monoclinic MnNiP4 in #10 was studied in r2SCAN, where its Mn–P nearest-neighbor distance equals 2.22 angstrom, its nearest-neighbour spacing d(P–P) equals 2.22 angstrom and its Ni–P nearest-neighbor distance equals 2.29 angstrom.
Within r2SCAN, hexagonal K6CdO4 in #186 is found to have a Cd–O nearest-neighbor distance of 2.20 angstrom and a K–O nearest-neighbor distance of 2.68 angstrom.
hexagonal Ti6Ge2As in #189 was studied in r2SCAN, where its Ti–As nearest-neighbor distance equals 2.51 angstrom and its Ti–Ge nearest-neighbor distance equals 2.59 angstrom.
hexagonal Nb3C2P in #194 was studied in r2SCAN, where its Nb–C nearest-neighbor distance equals 2.23 angstrom and its Nb–P nearest-neighbor distance equals 2.55 angstrom.